| compound | symmetry | system | method | volume [Å³ per atom] |
|---|---|---|---|---|
| rhombohedral RbAg2RhF6 | #148 | +1.6% biaxial strain in the (11-20) plane | WC | 16.7 |